DFT results

Compound	Space group	System	Method	Remark	Defect formation energy [eV]
trigonal Hf1 N6 Ti4 Zr1	P3m1, trigonal	neutral N vacancy defect (site 2 of 6), 48-atom supercell, referenced to the pure elements	SOGGA	doubtful: it includes the strain energy of another functional's geometry	3.24
Y2CoZn	Fm-3m	neutral Co-on-Zn antisite, 32-atom cell, from the pure elements	PBEsol	doubtful: the cells may be in different spin or electronic states, so their differences needn't come from the stated change	0.49
monoclinic As2 In3 P1	P2_1, monoclinic	neutral As vacancy defect (site 1 of 2), 24-atom supercell, referenced to the pure elements	LDA	doubtful: it includes the strain energy of another functional's geometry	2.60
rhombohedral C1 Se3 Te4 Y8	R-3m, rhombohedral	neutral Y vacancy defect (13-fold site), 32-atom supercell, referenced to the pure elements	MACE-MPA-0 (machine-learned potential)	-	1.59
trigonal Pt2 Se5 Te3 Ti2	P3m1, trigonal	neutral Te interstitial, 36-atom supercell, referenced to the pure elements	rVV10	-	1.69
rhombohedral Ba2 I1 K1 O6	R-3, rhombohedral	neutral K antisite on the Ba site, 30-atom supercell, referenced to the pure elements	PBEsol	-	4.40
tetragonal Ag1 Mg2 Ni1	P4/mmm, tetragonal	neutral Ni vacancy defect, 32-atom supercell, referenced to the pure elements	PBEsol	-	0.39
monoclinic Ge2 S1 Te1	Cc, monoclinic	neutral Te interstitial, 32-atom supercell, referenced to the pure elements	r²SCAN	doubtful: it includes the strain energy of another functional's geometry	2.39